First-principles data

## MnAgGa2 (P4/mmm)
DFT-r2SCAN results
bulk modulus: 88 GPa